DFT results

Crystal; Symmetry; Theory; Remark; Formation enthalpy [eV atom⁻¹]; expt.
hexagonal CaPtSi2; P63/mmc, hexagonal; MACE-MPA-0 (machine-learned potential); -; -0.70; -
orthorhombic TiV2RuN2; Imm2, orthorhombic; r²SCAN; -; -0.86; -
rhombohedral BiScSeTe2; R-3m, rhombohedral; LDA; doubtful: it includes the strain energy of another functional's geometry; -0.77; -
LiAgLuBiTe4; P2/m; MS2; doubtful: it includes the strain energy of another functional's geometry; -0.69; -
tetragonal CuAl3P2Se2; P-4m2, tetragonal; r2SCAN+D3(BJ)-ATM; -; -0.73; -
orthorhombic TiS2; Pca21, orthorhombic; PBEsol; -; -1.22; TiS2 (α, P-3m1): formation enthalpy = -97.3 kcal/mol (298 K)
rhombohedral PbBi2O4; R-3m, rhombohedral; r²SCAN; doubtful: it includes the strain energy of another functional's geometry; -1.17; -
tetragonal Ba2Sr2P2O; I4/mmm, tetragonal; mBEEF; -; -1.77; -
tetragonal BaSr2Cu; P4mm, tetragonal; r²SCAN; -; 0.05; -
Mg3Rh4Al; P4/mmm; r²SCAN; -; -0.68; -
LaHf2NbO8; I-4; r2SCAN+rVV10; -; -3.56; -
B1 GaAs; -; LDA; -; -0.06; GaAs (F-43m): formation enthalpy = -71 kJ/mol (298 K)